DFT results

| Crystal | Symmetry | Method | Remark | Harmonic average of the effective mass of holes over crystal directions [m₀] |
|---|---|---|---|---|
| Cs6B2SO5 | Pm | r2SCAN | doubtful | 5.486 |